First-principles data

Sc<sub>3</sub>Zn<sub>4</sub>Al<sub>2</sub> (C2/m, #12) / DFT (r2SCAN) / d<sub>NN</sub>(Zn–Zn): 2.50 angstrom / Zn–Al nearest-neighbor distance: 2.53 angstrom / Sc–Zn nearest-neighbor distance: 2.85 angstrom